First-principles data

Compound & System & Functional & Remark & Result \\
\hline
gaseous n-C6H14 & name: hexane & r2SCAN-D4//ωB97X-D3(BJ) & this method's mean absolute error is over its lab check's limit & VIE 10.19 eV \\
gaseous NCl3 & name: nitrogen trichloride & B2GP-PLYP-D3(BJ)//ωB97X-D3(BJ) & - & VIE 10.36 eV \\
gaseous Si(vinyl)F2 & name: difluoro(vinyl)silicon & PBE0-D3(BJ)//ωB97X-D3(BJ) & not checked against measurements & VIE 8.82 eV; adiabatic IE 7.52 eV; VEA 0.99 eV; AEA 1.64 eV; anion vertical detachment energy 2.31 eV \\
gaseous Y(EtCp) & name: (ethylcyclopentadienyl)yttrium & ωB97M-V//ωB97X-D3(BJ) & not checked against measurements; a ground state's spin is unsure & VIE 5.50 eV; adiabatic IP (cation undergoes rearrangement) 5.30 eV; VEA 0.23 eV; AEA 0.30 eV \\
gaseous Zr(CH2Ph)Cl3 & name: (benzyl)trichlorozirconium & PBE0-D3(BJ)//ωB97X-D3(BJ) & not checked against measurements & VIE 8.42 eV; adiabatic IP (cation undergoes rearrangement) 7.51 eV; VEA 0.87 eV; adiabatic electron affinity (rearranged anion) 1.38 eV; anion VDE (rearranged anion structure) 1.80 eV \\
gaseous ScMe & name: methylscandium & ωB97M-V//ωB97X-D3(BJ) & not checked against measurements; spin-contaminated; not a one-electron transition, so may not be a spectrum's first strong band & VIE 6.13 eV \\
gaseous Al(OH)3 & name: trihydroxoaluminium & PBE0-D3(BJ)//ωB97X-D3(BJ) & not checked against measurements & VIE 11.38 eV; adiabatic IE 10.70 eV \\
gaseous Ga(MeCp)Me & name: methyl(methylcyclopentadienyl)gallium & ωB97M-V//ωB97X-D3(BJ) & not checked against measurements & VIE 6.72 eV; adiabatic IE 5.21 eV; VEA 0.74 eV; adiabatic electron affinity (rearranged anion) 1.63 eV; anion VDE (rearranged anion structure) 2.37 eV \\
gaseous HMe-amd & name: N,N'-dimethylacetamidine & B2GP-PLYP-D3(BJ)//ωB97X-D3(BJ) & - & VIE 8.31 eV; adiabatic IE 7.84 eV \\
gaseous SiMe2F(NHSiMe3) & name: fluorodimethyl(trimethylsilylamino)silane & B2GP-PLYP-D3(BJ)//ωB97X-D3(BJ) & not checked against measurements & VIE 9.40 eV; adiabatic IE 8.59 eV \\
gaseous GaCl3(OMe2) & name: trichloro(dimethyl ether)gallium & PBE0-D3(BJ)//ωB97X-D3(BJ) & not checked against measurements & VIE 10.56 eV; adiabatic IE 10.00 eV; AEA to a weakly bound anionic complex of fragments 1.21 eV; vertical detachment energy of the anion (weakly bound fragments) 3.42 eV \\
gaseous In(CH2Ph)Cl2 & name: (benzyl)dichloroindium & r2SCAN-D4//ωB97X-D3(BJ) & not checked against measurements & VIE 8.47 eV; adiabatic IE 8.06 eV; VEA 0.67 eV; AEA 2.00 eV; anion vertical detachment energy 2.81 eV \\
gaseous Nb(NtBu)(NEt2)3 & name: (tert-butylimido)tris(diethylamido)niobium (TBTDEN) & B2GP-PLYP-D3(BJ)//ωB97X-D3(BJ) & not checked against measurements & VIE 7.03 eV; adiabatic IE 6.64 eV; AEA -0.28 eV; anion vertical detachment energy 0.43 eV \\
gaseous GeCl2(C2H4) & name: dichloro(ethylene)germanium & r2SCAN-D4//ωB97X-D3(BJ) & not checked against measurements & VIE 9.31 eV; adiabatic IE 8.65 eV; VEA 0.58 eV; AEA 1.59 eV; anion vertical detachment energy 2.56 eV \\
gaseous TiOF2 & name: difluorooxotitanium & PBE0-D3(BJ)//ωB97X-D3(BJ) & not checked against measurements & VIE 12.24 eV; adiabatic IE 11.35 eV; VEA 1.64 eV; AEA 1.88 eV; anion vertical detachment energy 2.24 eV \\
gaseous HfCl3(OSiH3) & name: trichloro(siloxo)hafnium & PBE0-D3(BJ)//ωB97X-D3(BJ) & not checked against measurements & VIE 11.00 eV; adiabatic IE 10.69 eV; AEA 0.83 eV; anion vertical detachment energy 2.29 eV \\